formula; system; method; remark; mean position of the minority-spin Mn d resonance in the conduction band with respect to the valence band top [eV]; lowest energy of the minority-spin Mn d-like level lying in the conduction band, measured from the valence-band maximum [eV]; highest energy of the minority-spin Mn d-like states in the conduction band above the top of the valence band [eV]; occupation of the minority-spin Mn d state in the CB [%]; Mn-projected weight of the minority-spin Mn d level within the conduction band [%]
4H-SiC:Mn (P63mc, 1.56% of Si sites, [Mn] = 7.6×10²⁰ cm⁻³); neutral impurity under periodic boundary conditions, cubic-like (k) site surrounded by 4 C, site-symmetry group 3m, cell held at the undoped r2SCAN lattice, without spin-orbit coupling; HSE06 on r2SCAN geometries; "not checked against measurements; another form is close in energy, and other methods may prefer it"; 3.92; 3.31; 4.43; 0.0; 53